Calculated properties

HSE06 ΔSCF on r2SCAN geometries gives C on O's site next to Li on Ga's site in beta-Ga2O3 [C2/m] (charge +2, on the O site with 3 Ga at 1.84 to 1.94 Å, the O site with 4 Ga at 1.87 to 2.07 Å and the Ga site with 6 O at 1.94 to 2.08 Å, atom: Li with 4 O at 1.81 to 2.25 Å and 1 C at 2.39 Å, part of the defect) (remark: such values missed their lab check, which had only other elements) a core-level Li 1s binding-energy shift (relative to Li on Ga's site at charge -2) of 2.12 eV.
PBEsol ΔSCF on r2SCAN geometries gives the Li_i–As_N center in GaN (charge +1, atom: Li with 3 N at 1.98 to 2.00 Å, 6 Ga at 2.35 to 2.45 Å and 1 As at 2.56 Å, part of the defect) (remark: such values missed their lab check, which had only other elements) a core-level Li 1s binding-energy shift (relative to Li on Ga's site at charge -2) of 3.59 eV.